Computed values

Task: estimate the r²SCAN result for Ge2Si (P6_3/mmc).
Answer: volume 17 Å³ per atom